Simulation summary

Compound, Case, Functional, Remark, Excess s-electron population in the atomic sphere over that of the same atom in the absence of the defect
amorphous In-Zn oxide (In:Zn = 1:3), "Zn atom (with a share of the trapped electrons; neighbours O at 1.98, 2.05 and 2.10 Å; nearest metal Zn at 2.45 Å; 4.29 Å from the defect) at interstitial H (charge -1; as a hydroxyl; nearest metals Zn at 2.4 Å, Zn at 2.4 Å, Zn at 2.7 Å, Zn at 2.8 Å and Zn at 2.9 Å)", r2SCAN, "a learned potential made the glass; it may ionize in a larger cell; metals trap two of the electrons, and in HSE06 such forms are almost never as stable as charge +1; includes a lasting rearrangement of the glass", 0.07
amorphous In-Ga-Zn oxide (In:Ga:Zn = 3:2:1), "Ga atom (with a share of the trapped electrons; neighbours O at 1.86, 1.93 and 2.14 Å; nearest metal Zn at 2.33 Å; 1.82 Å from the defect) at an O vacancy holding one H (charge -1; as H on metal; the missing O was bonded to 1 In, 1 Ga and 2 Zn; nearest metals Ga at 1.8 Å, Zn at 1.8 Å, In at 2.4 Å, Zn at 2.4 Å and Ga at 2.6 Å)", r2SCAN, "a learned potential made the glass; it may ionize in a larger cell; metals trap two of the electrons, and in HSE06 such forms are almost never as stable as charge +1", 0.16
amorphous phase of In-Ga-Zn-O with 1:1:2 cation stoichiometry, "Ga atom (with a share of the trapped electrons; neighbours O at 1.84, 1.98 and 1.98 Å; nearest metal Ga at 2.48 Å; 1.42 Å from the defect) at an O vacancy with one H 2.1 Å away (charge -1; as H on metal; the missing O was bonded to 2 Ga and 1 Zn; the metals nearest to the vacant site are Ga at 1.4 Å, Ga at 1.4 Å, Zn at 2.1 Å, In at 3.1 Å and Zn at 3.1 Å)", r2SCAN, "a learned potential made the glass; metals trap two of the electrons, and in HSE06 such forms are almost never as stable as charge +1", 0.12
amorphous phase of In-Ga-Zn-O with 1:4:1 cation stoichiometry, "Ga atom (with a share of the trapped electrons; neighbours O at 1.90, 1.91 and 1.93 Å; nearest metal In at 2.68 Å; 3.85 Å from the defect) at interstitial H (charge -1; as a hydroxyl; nearest metals Ga at 2.5 Å, In at 2.7 Å, In at 2.8 Å, In at 3.2 Å and Ga at 3.2 Å)", r2SCAN, "a learned potential made the glass; metals trap two of the electrons, and in HSE06 such forms are almost never as stable as charge +1", 0.14
amorphous phase of In-Ga-Zn-O with 5:1:6 cation stoichiometry, "In atom (with a share of the trapped electrons; neighbours O at 2.10, 2.14 and 2.22 Å; nearest metal In at 2.98 Å; 3.08 Å from the defect) at interstitial H (charge -1; as a hydroxyl; nearest metals In at 2.6 Å, In at 2.6 Å, In at 2.6 Å, Ga at 2.7 Å and Zn at 2.9 Å)", r2SCAN, "a learned potential made the glass; it may ionize in a larger cell; metals trap two of the electrons, and in HSE06 such forms are almost never as stable as charge +1; includes a lasting rearrangement of the glass", 0.17
amorphous In-Ga oxide (In:Ga = 1:5), "Ga atom (with a share of the trapped electrons; neighbours O at 1.95, 2.04 and 2.15 Å; nearest metal Ga at 2.50 Å; 1.75 Å from the defect) at an O vacancy holding one H (charge -1; as H on metal; the missing O was bonded to 3 Ga; nearest metals Ga at 1.8 Å, Ga at 1.8 Å, Ga at 2.0 Å, Ga at 3.3 Å and Ga at 3.6 Å)", r2SCAN, "a learned potential made the glass; metals trap two of the electrons, and in HSE06 such forms are almost never as stable as charge +1", 0.23
amorphous indium-gallium oxide (1:2 In:Ga), "In atom (with a share of the trapped electrons; neighbours O at 2.18, 2.21, 2.25 and 2.56 Å; nearest metal In at 3.06 Å; 3.71 Å from the defect) at interstitial H (charge -1; as a hydroxyl; nearest metals Ga at 2.4 Å, In at 2.8 Å, Ga at 2.9 Å, Ga at 3.1 Å and Ga at 3.4 Å)", r2SCAN, "a learned potential made the glass; metals trap two of the electrons, and in HSE06 such forms are almost never as stable as charge +1", 0.21
amorphous In-Ga-Zn oxide (In:Ga:Zn = 1:3:6), "Zn atom (with a share of the trapped electrons; neighbours O at 2.01, 2.16 and 2.20 Å; nearest metal Zn at 2.39 Å; 2.74 Å from the defect) at interstitial H (charge -1; as a hydroxyl; nearest metals Zn at 2.3 Å, Zn at 2.5 Å, Ga at 2.6 Å, Ga at 2.6 Å and Zn at 2.7 Å)", r2SCAN, "a learned potential made the glass; it may ionize in a larger cell; metals trap two of the electrons, and in HSE06 such forms are almost never as stable as charge +1", 0.13
amorphous phase of In-Ga-Zn-O with 5:1:3 cation stoichiometry, "In atom (with a share of the trapped electrons; neighbours O at 2.10, 2.17, 2.21 and 2.33 Å; nearest metal In at 2.90 Å; 1.83 Å from the defect) at an O vacancy with one H 2.5 Å away (charge -1; as H on metal; the missing O was bonded to 3 In and 1 Zn; the metals nearest to the vacant site are In at 1.6 Å, In at 1.8 Å, Zn at 2.7 Å, In at 2.7 Å and In at 3.3 Å)", r2SCAN, "a learned potential made the glass; metals trap two of the electrons, and in HSE06 such forms are almost never as stable as charge +1", 0.08
amorphous gallium-zinc oxide (1:5 Ga:Zn), "Zn atom (with a share of the trapped electrons; neighbours O at 2.00, 2.00 and 2.09 Å; nearest metal Zn at 2.43 Å; 2.25 Å from the defect) at interstitial H (charge -1; as a hydroxyl; nearest metals Zn at 2.2 Å, Zn at 2.4 Å, Zn at 2.4 Å, Zn at 2.4 Å and Zn at 2.8 Å)", r2SCAN, "a learned potential made the glass; it may ionize in a larger cell; metals trap two of the electrons, and in HSE06 such forms are almost never as stable as charge +1; includes a lasting rearrangement of the glass", 0.11
amorphous gallium-zinc oxide (5:1 Ga:Zn), "Ga atom (with a share of the trapped electrons; neighbours O at 1.85, 1.91 and 1.97 Å; nearest metal Ga at 2.40 Å; 1.56 Å from the defect) at an O vacancy with one H 2.2 Å away (charge -1; as H on metal; the missing O was bonded to 2 Ga and 1 Zn; the metals nearest to the vacant site are Ga at 1.4 Å, Ga at 1.6 Å, Zn at 2.4 Å, Ga at 2.7 Å and Zn at 3.1 Å)", r2SCAN, a learned potential made the glass; metals trap two of the electrons, 0.10
amorphous phase of In-Ga-Zn-O with 3:1:1 cation stoichiometry, "In atom (with a share of the trapped electrons; neighbours O at 2.16, 2.17, 2.30 and 2.36 Å; nearest metal Ga at 2.66 Å; 4.73 Å from the defect) at an O vacancy holding one H (charge -1; as H on metal; the missing O was bonded to 2 In and 1 Ga; nearest metals In at 2.0 Å, Ga at 2.2 Å, In at 2.3 Å, In at 3.4 Å and Ga at 3.6 Å)", r2SCAN, "a learned potential made the glass; metals trap two of the electrons, and in HSE06 such forms are almost never as stable as charge +1", 0.16